{"compound": "Fe5CoB6", "space_group": "Amm2", "system": "+3.6% biaxial strain in the (100) plane", "method": "PET-OMat-S (machine-learned potential)", "energy relative to the unstrained cell [meV/atom]": 23.33, "mean in-plane stress, positive in tension [GPa]": 12.70}
{"compound": "L10 PtZn", "space_group": "P4/mmm", "system": "+0.5% biaxial strain in the (001) plane", "method": "SevenNet-l3i5 (machine-learned potential)", "energy relative to the unstrained cell [meV/atom]": 0.434, "mean in-plane stress, positive in tension [GPa]": 0.937}
{"compound": "C", "space_group": "R-3m", "system": "+1% uniaxial strain along [11-20]", "method": "LDA", "energy relative to the unstrained cell [meV/atom]": 2.736, "uniaxial stress, positive in tension [GPa]": 10.06}
{"compound": "CuGaO2", "space_group": "R3m", "system": "-3% biaxial strain in the (0001) plane", "method": "MACE-MPA-0 (machine-learned potential)", "energy relative to the unstrained cell [meV/atom]": 13.33, "mean in-plane stress, positive in tension [GPa]": -4.984}
{"compound": "PbSn4Se5", "space_group": "I4/mmm, No. 139", "system": "+2.4% biaxial strain in the (001) plane, other dimensions held", "method": "r2SCAN", "remark": "doubtful", "energy relative to the unstrained cell [meV/atom]": 12.72}
{"compound": "sodium hydrogen selenate", "space_group": "P2_1/c, No. 14", "system": "+2.4% uniaxial strain along [001], other dimensions held", "method": "SevenNet-0+D3(BJ) (machine-learned potential)", "energy relative to the unstrained cell [meV/atom]": 0.938, "uniaxial stress, positive in tension [GPa]": 0.937}
{"compound": "Sc2Ta2Al3", "space_group": "P6/mmm", "system": "+1% biaxial strain in the (0001) plane, other dimensions held", "method": "PET-OMat-S (machine-learned potential)", "energy relative to the unstrained cell [meV/atom]": 3.069, "mean in-plane stress, positive in tension [GPa]": 2.607}
{"compound": "W2MoSi6", "space_group": "C222, No. 21", "system": "+4.5% shear strain between [100] and [001]", "method": "PBE", "energy relative to the unstrained cell [meV/atom]": 12.06, "shear stress [GPa]": 6.316}
{"compound": "Al2NP", "space_group": "R3m, No. 160", "system": "+1.5% biaxial strain in the (0001) plane, other dimensions held", "method": "optB86b-vdW", "energy relative to the unstrained cell [meV/atom]": 5.320, "mean in-plane stress, positive in tension [GPa]": 3.699}
{"compound": "Hf4CN3", "space_group": "Cmmm, No. 65", "system": "+0.75% uniaxial strain along [010]", "method": "PET-OMat-S (machine-learned potential)", "energy relative to the unstrained cell [meV/atom]": 0.888, "uniaxial stress, positive in tension [GPa]": 3.215}
{"compound": "ordered W0.5Mo0.5S0.75Se1.25", "space_group": "P3m1, No. 156", "system": "-1.5% biaxial strain in the (0001) plane", "method": "GFN1-xTB (tight binding)", "energy relative to the unstrained cell [meV/atom]": 5.018, "mean in-plane stress, positive in tension [GPa]": -2.989}
{"compound": "ordered Cd0.5Hg0.5Se0.5Te0.5", "space_group": "P3m1, No. 156", "system": "-0.5% uniaxial strain along [0001]", "method": "PBEsol", "energy relative to the unstrained cell [meV/atom]": 0.157, "uniaxial stress, positive in tension [GPa]": -0.279}
{"compound": "wurtzite aluminum phosphide", "system": "+3% uniaxial strain along [1-100], other dimensions held", "method": "PET-OMat-S+D3(BJ) (machine-learned potential)", "energy relative to the unstrained cell [meV/atom]": 8.550, "uniaxial stress, positive in tension [GPa]": 4.494}
{"compound": "Fe4GeSi3", "space_group": "R3", "system": "-2% biaxial strain in the (0001) plane", "method": "MACE-MPA-0 (machine-learned potential)", "energy relative to the unstrained cell [meV/atom]": 11.51, "mean in-plane stress, positive in tension [GPa]": -8.607}
{"compound": "TiNb2TaC4", "space_group": "P2/m, No. 10", "system": "+1.2% biaxial strain in the (100) plane", "method": "PET-OMat-S (machine-learned potential)", "energy relative to the unstrained cell [meV/atom]": 4.942, "mean in-plane stress, positive in tension [GPa]": 5.979}
{"compound": "Sr2HgCrS4", "space_group": "P4/mmm, No. 123", "system": "+1.5% shear strain between [001] and [100]", "method": "MACE-MPA-0 (machine-learned potential)", "energy relative to the unstrained cell [meV/atom]": -0.966, "shear stress [GPa]": -0.183}
{"compound": "ordered Hf0.5Ti0.5S2", "space_group": "P-3m1, No. 164", "system": "+2% biaxial strain in the (0001) plane, other dimensions held", "method": "PBE+D3(BJ)", "energy relative to the unstrained cell [meV/atom]": 7.553, "mean in-plane stress, positive in tension [GPa]": 3.234}
{"compound": "Sr2ZrRuO6", "space_group": "I4/m, No. 87", "system": "-1% biaxial strain in the (001) plane", "method": "MACE-MPA-0 (machine-learned potential)", "energy relative to the unstrained cell [meV/atom]": 2.180, "mean in-plane stress, positive in tension [GPa]": -2.600}
{"compound": "TlCu2TaS4", "space_group": "Ama2, No. 40", "system": "-1.2% biaxial strain in the (001) plane", "method": "CHGNet 0.3.0 (machine-learned potential)", "energy relative to the unstrained cell [meV/atom]": 0.535, "mean in-plane stress, positive in tension [GPa]": -0.289}
{"compound": "BiTe", "space_group": "P-3m1", "system": "+3% shear strain between [0001] and [1-100]", "method": "PBE+D4", "energy relative to the unstrained cell [meV/atom]": 3.821, "shear stress [GPa]": 1.232}
{"compound": "KHg2", "space_group": "Imma, No. 74", "system": "-1.2% uniaxial strain along [100]", "method": "PET-MAD-S 1.6 (machine-learned potential)", "energy relative to the unstrained cell [meV/atom]": 0.257, "uniaxial stress, positive in tension [GPa]": -0.212}
{"compound": "TaV2W3", "space_group": "Cmmm, No. 65", "system": "+1.5% uniaxial strain along [100], other dimensions held", "method": "PET-OMat-S (machine-learned potential)", "energy relative to the unstrained cell [meV/atom]": 3.780, "uniaxial stress, positive in tension [GPa]": 5.115}
{"compound": "ordered Sn0.125Si0.875", "space_group": "P-43m, No. 215", "system": "+0.5% biaxial strain in the (001) plane", "method": "optB88-vdW", "energy relative to the unstrained cell [meV/atom]": 0.511, "mean in-plane stress, positive in tension [GPa]": 0.731}
{"compound": "Hg5Se2Te3", "space_group": "C2", "system": "+3% biaxial strain in the (001) plane", "method": "SevenNet-0 (machine-learned potential)", "energy relative to the unstrained cell [meV/atom]": 6.289, "mean in-plane stress, positive in tension [GPa]": 0.986}